First-principles data

| Compound | Case | Theory | Height gained by the hydrogen atom after 2 fs [Å] | Height gained by the hydrogen atom after 4.31 fs [Å] | Height gained by the hydrogen atom after 7.27 fs [Å] | Height gained by the hydrogen atom after 11.77 fs [Å] | Height gained by the hydrogen atom after 17.25 fs [Å] |
|---|---|---|---|---|---|---|---|
| Si0.5Ge0.5(100)-(2×1), with one H on each dimer atom, then modified (added HF: 4.9 per nm²) | recoil ejection of H from the surface, kick along the outward normal to the H atom, which has 1 H-Ge bond to the surface and lies 0.91 Å below the highest atom, 1.22 nm² cell at 0 K, one trajectory after a recoil of 3.967 eV | r2SCAN molecular dynamics | 0.54 | 1.06 | 1.55 | 2.06 | 2.50 |